First-principles data

When Ru2Pt3Ag [P4/mmm] is calculated with PBEsol, the N(E) within ~0.2 eV of EF is 1.281 states/eV per atom, the isotropic shear modulus μ (Hill approximation) is 110.0 GPa, the Young's modulus (Voigt–Reuss–Hill average) is 288.4 GPa, the elastic stiffness c11 is 450.2 GPa, the elastic stiffness c12 is 144.5 GPa and the elastic stiffness c13 is 193.0 GPa. We ran PBEsol on FeCoB2 [Imm2] and found that its N(E) within ~0.2 eV of EF is 0.518 states/eV per atom, its ⟨vF⟩ is 2.582 10⁵ m/s, its isotropic shear modulus μ (Hill approximation) is 110.4 GPa, its Young's modulus (Voigt–Reuss–Hill average) is 292.4 GPa, its ν_VRH is 0.324 and its speed of sound (longitudinal, polycrystalline) is 7.868 km/s. We ran r2SCAN on LaAuGa6 [P4/mmm] and found that its N(E) within ~0.2 eV of EF is 0.254 states/eV per atom. We ran WC on Ag2Si [R-3m] (cell parameters taken from Li2Si) and found that its N(E) within ~0.2 eV of EF is 0.235 states/eV per atom. We ran rev-vdW-DF2 on HfBC [P63/mmc] and found that its N(E) within ~0.2 eV of EF is 0.365 states/eV per atom. We ran PBEsol+D3(BJ) on wurtzite indium bismuthide and found that its N(E) within ~0.2 eV of EF is 0.053 states/eV per atom and its relative total energy (P4/nmm phase taken as zero) is 169.0 meV atom⁻¹. When Mg2CoAg [P4/mmm] is calculated with PBEsol, the N(E) within ~0.2 eV of EF is 0.709 states/eV per atom, the ⟨vF⟩ is 3.543 10⁵ m/s, the isotropic shear modulus μ (Hill approximation) is 37.18 GPa, the Young's modulus (Voigt–Reuss–Hill average) is 97.46 GPa, the elastic stiffness c11 is 129.4 GPa and the elastic stiffness c12 is 60.45 GPa. When AgCu5 [P4/mmm] is calculated with SCAN+rVV10, the N(E) within ~0.2 eV of EF is 0.282 states/eV per atom.